Simulation summary

1. bilayer of HfSSe (S-Hf-Se from the bottom) on HfSSe (Se-Hf-S from the bottom) sliding from AcB CaB to AcB AbC stacking, stacking listed bottom to top, anions in uppercase: r2SCAN+rVV10 (remark: not checked against measurements) formation energy of a shear domain wall within the FK model 0.668 eV/nm, Frenkel-Kontorova tensile soliton energy 1.048 eV/nm, FK-model width of a tensile domain boundary 7.56 nm
2. parallel InS bilayer (GaSe prototype) translating from AbbA BccB to AbbA CaaC stacking, stacking listed bottom to top, anions in uppercase: optB86b-vdW (remark: not checked against measurements) formation energy of a shear domain wall within the FK model 0.674 eV/nm, Frenkel-Kontorova tensile soliton energy 1.130 eV/nm, FK-model width of a tensile domain boundary 5.51 nm
3. a parallel bilayer of GaS sliding from AbbA BccB to AbbA CaaC stacking, under a vertical pressure of 2 GPa, sites lettered from the bottom, anions in capitals: rev-vdW-DF2 (remark: not checked against measurements) formation energy of a shear domain wall within the FK model 0.997 eV/nm, Frenkel-Kontorova tensile soliton energy 1.605 eV/nm, FK-model width of a tensile domain boundary 4.75 nm